First-principles data

RPBE on r²SCAN geometries predicts that a zinc substitutional on aluminum (Zn_Al) in AlNi (Pm-3m) (element-rich limits at μi = μi(pure element) or where a vacancy formation energy reaches zero, other compounds neglected) (remark: not checked against measurements) has a solution energy (Ni-rich, Zn from bulk Zn) of -0.46 eV and a solution energy (Al-rich, Zn from bulk Zn) of 0.58 eV.
r2SCAN gives Re_i in amorphous Ru50Ta50 (largest interstitial voids as initial sites, relaxed, arithmetic mean over sites) (remark: not checked against measurements; a learned potential made the glass) a solution energy (against bulk Re) of 0.39 eV and a solution energy at the easiest hop's saddle (against bulk Re) of 1.88 eV.
RPBE on rescaled r²SCAN geometries predicts that interstitial B in Ru (P63/mmc) (most stable site, B next to 6 Ru, B taken from B2H6 with release of H2) (remark: the same calculation in r2SCAN missed its lab check on heats of solution) has a solution energy (without zero-point energy) of 0.96 eV and a solution energy (with zero-point energy from r2SCAN) of 0.66 eV.
PBEsol on r²SCAN geometries gives Mo_i in amorphous Ru50Ti50 (largest interstitial voids as initial sites, relaxed, arithmetic mean over sites) (remark: not checked against measurements; a learned potential made the glass; the glass settled further at some sites) a solution energy (against bulk Mo) of 0.40 eV.
optB86b-vdW on r²SCAN geometries predicts that a zinc substitutional on silicon (Zn_Si) in TaSi2 (P6222) (element-rich limits at μi = μi(pure element) or where a vacancy formation energy reaches zero, other compounds neglected) (remark: not checked against measurements) has a solution energy (Ta-rich, Zn from bulk Zn) of -0.05 eV and a solution energy (Si-rich, Zn from bulk Zn) of 0.63 eV.
r2SCAN predicts that boron trapped by the rhodium vacancy in AlRh (Pm-3m) (B coordination: 8 Al + 6 Rh, vacancy E_f included, reference states: α-B (rhombohedral) and pure Rh) (remark: not checked against measurements) has a solution energy (without zero-point energy) of 4.59 eV.
optB86b-vdW on r²SCAN geometries predicts that interstitial Cu in IrO2 (P42/mnm) (remark: not checked against measurements; a structure wasn't relaxed in its final electronic state) has a solution energy (against bulk Cu) of 2.99 eV.
r2SCAN predicts that Mo_i in amorphous Ta75Si25 (largest interstitial voids as initial sites, relaxed, arithmetic mean over sites) (remark: not checked against measurements; a learned potential made the glass) has a solution energy (against bulk Mo) of 1.18 eV.
optB86b-vdW on r²SCAN geometries gives a cobalt interstitial (Co_i) in TaC (Fm-3m) (remark: not checked against measurements) a solution energy (against bulk Co) of 4.51 eV.
r²SCAN+rVV10 on r²SCAN geometries gives Al_i in amorphous MgAl2O4 (charge q = +3, EF − E_VBM = Eg/2, mean of the per-cell minimum-energy sites) (remark: not checked against measurements; a learned potential made the glass) a solution energy (against bulk Al) of -1.83 eV and a solution energy (against a free Al atom) of -5.57 eV.
r²SCAN on r²SCAN+rVV10 geometries gives one Xe atom in amorphous Si4O5N2 (at one cell's lowest site, centred 2.12 Å from the nearest atom of the undisturbed glass, closest contact Xe to O 3.06 Å) (remark: not checked against measurements; a learned potential made the glass; bonds of the glass change) a solution energy (from the free gas, negative if bound) of 0.70 eV.
RPBE on rescaled r²SCAN geometries gives carbon trapped by the nitrogen vacancy in Ti2N (P42/mnm) (6-fold Ti-coordinated C, relative to the defect-free host, chemical potentials of diamond and pure N) (remark: not checked against measurements) a solution energy (without zero-point energy) of 1.38 eV.
PBEsol on rescaled r²SCAN geometries gives oxygen trapped by the aluminum vacancy in AlCo (Pm-3m) (O surrounded by 1 Co and 4 Al, one Co transferred from the Co to the Al sublattice, including the cost of creating the vacancy, O from H2O decomposition with H2 evolution, removed Al relative to the pure element) (remark: not checked against measurements; run without spin, though r2SCAN would give the crystal moments; run without spin, though it lies lower with spin) a solution energy (without zero-point energy) of 3.71 eV and a solution energy (with zero-point energy from r2SCAN) of 3.49 eV.
RPBE on r²SCAN geometries gives Rh_i in amorphous Ta40W35Si25 (largest interstitial voids as initial sites, relaxed, arithmetic mean over sites) (remark: not checked against measurements; a learned potential made the glass; the glass settled further at some sites) a solution energy (against bulk Rh) of -0.43 eV.
r²SCAN on r²SCAN+rVV10 geometries gives one CH4 molecule in vitreous SiO2 (site of lowest insertion energy in one supercell, nearest atom of the unperturbed glass 3.38 Å from its center, tightest contact H–O 2.82 Å) (remark: not checked against measurements; a learned potential made the glass) a solution energy (from the free gas, negative if bound) of -0.09 eV.
r²SCAN on r²SCAN+rVV10 geometries predicts that one HF molecule in hydrogenated amorphous silicon nitride (SiN:H) with 20% H (modelled as Si44N62H26) (at one cell's lowest site, centred 2 Å from the nearest atom of the undisturbed glass, closest contact H to N 1.57 Å) (remark: not checked against measurements; the glass is a bond-switching model; for the intact gas, which may also react with the glass) has a solution energy (from the free gas, negative if bound) of -0.44 eV.
r2SCAN predicts that Pt on C's site in TiC (Fm-3m) (remark: not checked against measurements) has a solution energy (against bulk Pt and diamond) of 4.70 eV.
rev-vdW-DF2 on r²SCAN+rVV10 geometries gives one CO molecule in organosilicate glass (SiCOH) with one methyl group to each Si (modelled as Si22C22O33H66) (at one cell's lowest site, centred 2.07 Å from the nearest atom of the undisturbed glass, closest contact O to H 2.52 Å) (remark: not checked against measurements; the glass is a bond-switching model) a solution energy (from the free gas, negative if bound) of -0.19 eV.
PBEsol on r²SCAN geometries gives Mo_i in amorphous SiO2 (charge q = +3, EF − E_VBM = Eg/2, mean of the per-cell minimum-energy sites) (remark: not checked against measurements; a learned potential made the glass) a solution energy (against bulk Mo) of 8.67 eV and a solution energy (against a free Mo atom) of 1.55 eV.
optB86b-vdW on r²SCAN geometries predicts that W on Hf's site in HfN (Fm-3m) (rich limits set by the pure elements or spontaneous vacancies, ignoring other compounds) (remark: not checked against measurements) has a solution energy (Hf-rich, W from bulk W) of 3.23 eV and a solution energy (N-rich, W from bulk W) of 1.57 eV.
r²SCAN on r²SCAN+rVV10 geometries gives one N2 molecule in amorphous porous organosilicate (SiCOH) with a 2:3 molar ratio of methyl groups to silicon (Si27C18O45H54 structural model) (site of lowest insertion energy in one supercell, nearest atom of the unperturbed glass 2.7 Å from its center, tightest contact N–H 2.78 Å) (remark: not checked against measurements; the glass is a bond-switching model) a solution energy (from the free gas, negative if bound) of -0.04 eV.
rev-vdW-DF2 on r²SCAN+rVV10 geometries gives one CO molecule in hydrogen-containing amorphous carbon (36 at.% H, cell formula C96H54) (site of lowest insertion energy in one supercell, nearest atom of the unperturbed glass 2.08 Å from its center, tightest contact C–H 2.25 Å) (remark: not checked against measurements; the glass is a bond-switching model; for the intact gas, which may also react with the glass) a solution energy (from the free gas, negative if bound) of 0.17 eV.
RPBE on rescaled r²SCAN geometries gives P trapped at a vacancy of Al in Al3Sc (Pm-3m) (P next to 4 Sc and 8 Al, including the vacancy's formation, P taken from P2 gas, removed Al referred to the pure element) (remark: not checked against measurements) a solution energy (without zero-point energy) of -0.30 eV and a solution energy (with zero-point energy from r2SCAN) of -0.29 eV.
DD-PBE0 on r²SCAN geometries predicts that one K interstitial in FSG (SiOF) with 7% F (charge q = +1, EF − E_VBM = Eg/2, mean of the per-cell minimum-energy sites) (remark: not checked against measurements; the glass is a bond-switching model) has a solution energy (against a free K atom) of -3.92 eV.